## InAlCl₄ in Pnma
r2SCAN+rVV10 results
average partial charge on indium by Bader partitioning: 0.85 e
average partial charge on aluminum by Bader partitioning: 2.46 e
average partial charge on chlorine by Bader partitioning: -0.83 e

## La12Ir5Pt2 in C2/m
r2SCAN results
average partial charge on lanthanum by Bader partitioning: 1.20 e
average partial charge on iridium by Bader partitioning: -2.16 e
average partial charge on platinum by Bader partitioning: -1.78 e

## Ti5Nb2Pd in I4/mmm
r2SCAN results
average partial charge on titanium by Bader partitioning: 0.75 e
average partial charge on niobium by Bader partitioning: -0.89 e
average partial charge on palladium by Bader partitioning: -1.99 e

## K2ZnSe2 in Ibam
r2SCAN+rVV10 results
average partial charge on potassium by Bader partitioning: 0.80 e
average partial charge on zinc by Bader partitioning: 0.75 e
average partial charge on selenium by Bader partitioning: -1.17 e

## AgCuSe in Pnma
r2SCAN results
average partial charge on silver by Bader partitioning: 0.27 e
average partial charge on copper by Bader partitioning: 0.34 e
average partial charge on selenium by Bader partitioning: -0.61 e

## LaCo₃Ni₂ in P6/mmm
r2SCAN results
average partial charge on lanthanum by Bader partitioning: 1.39 e
average partial charge on cobalt by Bader partitioning: -0.20 e
average partial charge on nickel by Bader partitioning: -0.40 e

## Pr₆Fe₁₃Ag in I4/mcm
r2SCAN results
average partial charge on praseodymium by Bader partitioning: 0.97 e
average partial charge on iron by Bader partitioning: -0.32 e
average partial charge on silver by Bader partitioning: -1.68 e

## BaSrRu₂Si₂ in P4mm
r2SCAN+rVV10 results
average partial charge on barium by Bader partitioning: 1.12 e
average partial charge on strontium by Bader partitioning: 1.19 e
average partial charge on ruthenium by Bader partitioning: -1.06 e
average partial charge on silicon by Bader partitioning: -0.10 e

## BaZr₂O₅ in C2/m
r2SCAN results
average partial charge on barium by Bader partitioning: 1.62 e
average partial charge on zirconium by Bader partitioning: 2.61 e
average partial charge on oxygen by Bader partitioning: -1.37 e

## KMnHP₃O₁₀ in P1̄
r2SCAN+U results
average partial charge on potassium by Bader partitioning: 0.92 e
average partial charge on manganese by Bader partitioning: 1.98 e
average partial charge on hydrogen by Bader partitioning: 0.68 e
average partial charge on phosphorus by Bader partitioning: 3.89 e
average partial charge on oxygen by Bader partitioning: -1.52 e

## Y₂Co₃Al₉ in Cmcm
r2SCAN results
average partial charge on yttrium by Bader partitioning: 1.47 e
average partial charge on cobalt by Bader partitioning: -3.52 e
average partial charge on aluminum by Bader partitioning: 0.85 e

## C₈H₇O₉Tb in P1̄
r2SCAN+rVV10 results
average partial charge on terbium by Bader partitioning: 2.35 e
average partial charge on hydrogen by Bader partitioning: 0.33 e
average partial charge on carbon by Bader partitioning: 0.86 e
average partial charge on oxygen by Bader partitioning: -1.28 e

## Pt₂MnIn in Pmmn
r2SCAN results
average partial charge on platinum by Bader partitioning: -0.93 e
average partial charge on manganese by Bader partitioning: 1.00 e
average partial charge on indium by Bader partitioning: 0.86 e

## La₆Ge₂VS₁₄ in P3
r2SCAN results
average partial charge on lanthanum by Bader partitioning: 1.95 e
average partial charge on germanium by Bader partitioning: 1.44 e
average partial charge on vanadium by Bader partitioning: 1.31 e
average partial charge on sulfur by Bader partitioning: -1.13 e

## BaAgAs2 in Cmcm
r2SCAN+rVV10 results
average partial charge on barium by Bader partitioning: 1.33 e
average partial charge on silver by Bader partitioning: -0.06 e
average partial charge on arsenic by Bader partitioning: -0.63 e

## RhInSn in I4/mmm
r2SCAN results
average partial charge on rhodium by Bader partitioning: -0.92 e
average partial charge on indium by Bader partitioning: 0.41 e
average partial charge on tin by Bader partitioning: 0.51 e

## ThH₂I₂ in R3̄m
r2SCAN+rVV10 results
average partial charge on thorium by Bader partitioning: 2.23 e
average partial charge on hydrogen by Bader partitioning: -0.59 e
average partial charge on iodine by Bader partitioning: -0.52 e

## Y₆GeAs₅ in C2/m
r2SCAN results
average partial charge on yttrium by Bader partitioning: 1.80 e
average partial charge on germanium by Bader partitioning: -1.81 e
average partial charge on arsenic by Bader partitioning: -1.79 e

## Rh₇In in Fm3̄m
r2SCAN results
average partial charge on rhodium by Bader partitioning: -0.13 e
average partial charge on indium by Bader partitioning: 0.89 e

## Hf₂NbGe₂ in P4/mbm
r2SCAN results
average partial charge on hafnium by Bader partitioning: 1.35 e
average partial charge on niobium by Bader partitioning: 0.34 e
average partial charge on germanium by Bader partitioning: -1.52 e

## WN₂ in P6₄22
r2SCAN results
average partial charge on tungsten by Bader partitioning: 2.63 e
average partial charge on nitrogen by Bader partitioning: -1.31 e

## CaAl₂Si₂ in P6₃/mmc
r2SCAN results
average partial charge on calcium by Bader partitioning: 1.40 e
average partial charge on aluminum by Bader partitioning: 1.85 e
average partial charge on silicon by Bader partitioning: -2.55 e

## RbSrHgBi in F4̄3m
r2SCAN+rVV10 results
average partial charge on rubidium by Bader partitioning: 0.67 e
average partial charge on strontium by Bader partitioning: 1.39 e
average partial charge on mercury by Bader partitioning: -0.50 e
average partial charge on bismuth by Bader partitioning: -1.56 e

## Gd(IO3)3 in P21/c
r2SCAN results
average partial charge on gadolinium by Bader partitioning: 2.30 e
average partial charge on iodine by Bader partitioning: 2.73 e
average partial charge on oxygen by Bader partitioning: -1.16 e

## HfZrCu₄Al₂ in P6̄m2
r2SCAN results
average partial charge on hafnium by Bader partitioning: 1.59 e
average partial charge on zirconium by Bader partitioning: 1.55 e
average partial charge on copper by Bader partitioning: -1.40 e
average partial charge on aluminum by Bader partitioning: 1.23 e

## Ba₃Sr₂Ca₄ in C2/m
r2SCAN results
average partial charge on barium by Bader partitioning: 0.45 e
average partial charge on strontium by Bader partitioning: 0.12 e
average partial charge on calcium by Bader partitioning: -0.40 e

## CoPd₂Al₂ in Cmmm
r2SCAN results
average partial charge on cobalt by Bader partitioning: -1.97 e
average partial charge on palladium by Bader partitioning: -1.03 e
average partial charge on aluminum by Bader partitioning: 2.02 e

## Zr₃CoNiCuAl₃ in P6̄
r2SCAN results
average partial charge on zirconium by Bader partitioning: 1.45 e
average partial charge on cobalt by Bader partitioning: -2.07 e
average partial charge on nickel by Bader partitioning: -3.04 e
average partial charge on copper by Bader partitioning: -1.82 e
average partial charge on aluminum by Bader partitioning: 0.86 e

## Fe₂Sb₃Te in Pm
r2SCAN results
average partial charge on iron by Bader partitioning: 0.14 e
average partial charge on antimony by Bader partitioning: 0.00 e
average partial charge on tellurium by Bader partitioning: -0.27 e

## K₂NaInF₆ in Fm3̄m
r2SCAN results
average partial charge on potassium by Bader partitioning: 0.91 e
average partial charge on sodium by Bader partitioning: 0.90 e
average partial charge on indium by Bader partitioning: 2.17 e
average partial charge on fluorine by Bader partitioning: -0.81 e

## La8P3Te3S in R-3m
r2SCAN+rVV10 results
average partial charge on lanthanum by Bader partitioning: 1.45 e
average partial charge on phosphorus by Bader partitioning: -1.94 e
average partial charge on tellurium by Bader partitioning: -1.40 e
average partial charge on sulfur by Bader partitioning: -1.54 e

## La5Ga4SnSb10 in P1
r2SCAN+rVV10 results
average partial charge on lanthanum by Bader partitioning: 1.51 e
average partial charge on gallium by Bader partitioning: 0.08 e
average partial charge on tin by Bader partitioning: 0.05 e
average partial charge on antimony by Bader partitioning: -0.79 e